polar orthorhombic (Pca21) ZrO2 with La on 6.25% of the cation sites and compensating vacancies on 1.56% of the O sites, with the dopants filling adjacent cation planes in turn, normal to the polar phase's c axis (stress-free, Zr30La2O63 cell) was studied in r2SCAN+rVV10, where its mean qB(La) equals 2.13 e, its mean qB(Zr) equals 2.69 e and its mean qB(O) equals -1.35 e.